Calculated properties

According to r2SCAN, a (001) slab of Rb4SnO4 (#19) has a surface energy of 0.34 J/m². At the anisotropic Eliashberg theory in r²SCAN level, Zr6PtPb2 (#189) shows a superconducting temperature by anisotropic Eliashberg theory in r2SCAN of 1.2 K. According to r2SCAN, Na3Au5S4 (Ccc2) has a volume of 23.0 Å³ per atom. According to r2SCAN, Ru4Si3 (#139) has a bulk modulus of 281 GPa. According to r2SCAN, V5S8 (pentavanadium octasulfide) (#12) has a magnetic moment of 0.00 μB per atom. At the the bands' velocities (r²SCAN, with PBEsol's spin-orbit correction) level, beta-tin (#141) shows a plasma energy in r2SCAN of 8.88 eV. According to r2SCAN, TbFe4As3 (C2/m) has a shear modulus of 46 GPa and a Young's modulus of 119 GPa. At the HSE06 level, Rb2MgHgCdTe4 (#23) shows a calculated band gap of 2.19 eV. According to r2SCAN, NaAg7Ta8O24 (#6) has a density of 8.97 g/cm³, an energy above competing phases of 1 meV/atom and a cohesive energy of 6.14 eV/atom. At the an optimally tuned hybrid (PBE-based) level, Sc2Si4O11 (C2) shows a calculated excess of the least direct gap over the band gap, by the optimally tuned hybrid of 0.22 eV, a tuned share of exact exchange at short range of 32.7 % and a spread of the Wannier function that it's tuned on of 0.91 Å². According to Boltzmann equation in PET-MAD, on a structure that the potential relaxed and DFT didn't, LiMgAlF6 (P312) (temperature: 300) has a mean lattice thermal conductivity at 300 K by the Boltzmann equation in a learned potential of 8.16 W/(m K), a lattice thermal conductivity in its best direction at 300 K by the Boltzmann equation in a learned potential of 8.40 W/(m K), a lattice thermal conductivity in its worst direction at 300 K by the Boltzmann equation in a learned potential of 8.04 W/(m K), a ratio of the best direction's lattice thermal conductivity to the worst's at 300 K by the Boltzmann equation in a learned potential of 1.04, a mean lattice thermal conductivity with one isotope of each element at 300 K by the Boltzmann equation in a learned potential of 8.21 W/(m K) and a mean width of the phonons, as a share of their frequency, at 300 K by the Boltzmann equation in a learned potential of 1.70 %. According to HSE06, SiSe (silicon monoselenide) (#186) has a volume of 33.0 Å³ per atom. At the r2SCAN level, CuAsTeSe (#11) shows a calculated band gap of 0.00 eV. According to r2SCAN, a (101) slab of Al2SiTe (#122) (remark: may be polar) has a surface energy of 0.82 J/m². According to PBEsol, a (210) slab of Mo6IrSi (#200) has a surface energy of 3.08 J/m². At the r²SCAN+rVV10 level, CaYPS (R3m) shows a volume of 23.1 Å³ per atom. At the r2SCAN level, the (110) surface of PbW4O12 (Im-3m) shows a work function of 4.82 eV. At the r²SCAN+rVV10 level, SiP (R-3c) shows a magnetic moment of 0.00 μB per atom. According to r2SCAN, MgTe (magnesium telluride) (#216) has a shear modulus of 14 GPa and a Young's modulus of 37 GPa. According to Boltzmann equation in PET-MAD, on a structure that the potential relaxed and DFT didn't, La2Sn2O7 (lanthanum stannate) (#227) (temperature: 300) has a share of the lattice thermal conductivity that is tunnelling between modes at 300 K by the Boltzmann equation in a learned potential of 7.42 %, a share of the heat-carrying phonons' scattering that is by four-phonon collisions at 300 K by the Boltzmann equation in a learned potential of 6.1 %, a free path beyond which half of the heat is carried at 300 K by the Boltzmann equation in a learned potential of 64.3 nm, a lattice thermal conductivity along a at 300 K by the Boltzmann equation in a learned potential of 6.20 W/(m K), a lattice thermal conductivity along b at 300 K by the Boltzmann equation in a learned potential of 6.20 W/(m K) and a lattice thermal conductivity along c at 300 K by the Boltzmann equation in a learned potential of 6.20 W/(m K). According to r²SCAN+rVV10, AgCuInGaTe4 (#82) has a lattice thermal conductivity along a at 300 K by the Boltzmann equation in r2SCAN of 3.67 W/(m K), a lattice thermal conductivity along b at 300 K by the Boltzmann equation in r2SCAN of 3.67 W/(m K), a lattice thermal conductivity along c at 300 K by the Boltzmann equation in r2SCAN of 3.35 W/(m K), a free path beyond which half of the heat is carried at 300 K by the Boltzmann equation in r2SCAN of 128.8 nm, a mean lattice thermal conductivity with one isotope of each element at 300 K by the Boltzmann equation in r2SCAN of 3.59 W/(m K) and a share of the heat-carrying phonons' scattering that is by four-phonon collisions at 300 K by the Boltzmann equation in r2SCAN of 20.5 %. At the r²SCAN, for one domain at 0 K level, SiO2 (silica) (#33) shows a size of the longitudinal piezoelectric coefficient d along c of 2.8 pC/N. At the r2SCAN level, Nb2GaSi3 (#38) shows a density of 6.20 g/cm³, a cohesive energy of 5.38 eV/atom and a states at Fermi level of 0.307 per eV per atom. At the HSE06 level, Li2YScGe2 (#115) shows a calculated least direct gap of 1.00 eV.